First-principles data

AM05 run on CuMnSb (I-4m2) (remark: doubtful: it includes the strain energy of another functional's geometry) finished: ΔHf = 0.29 eV atom⁻¹